Computed values

gaseous CoO, name: cobalt monoxide
functional: ωB97M-V//ωB97X-D3(BJ)
remark: a ground state's spin is unsure
change in the anion's energy on relaxing from the neutral's geometry: -0.04 eV

surface reaction CH3CC_ads → CH3C_ads + C_ads at the Si-terminated (110) surface of Mo3Si
functional: rev-vdW-DF2
C-C distance in the transition state (breaking bond): 2.10 Å
magnitude of the transition state's imaginary frequency (rigid slab): 393 cm-1
net Bader charge on the adsorbate in the transition state: -1.97 e
zero-point correction to the forward barrier: -0.08 eV